DFT results

Al₃Li (Pm3̄m), 0.2 at.% excess Li
functional: RPBE + dilute-defect thermodynamics
remark: the same calculation in r2SCAN missed its lab check on diffusion in compounds; a lower path may exist
effective activation energy at 300 °C of diffusion by the Li vacancy, formation plus migration: 1.75 eV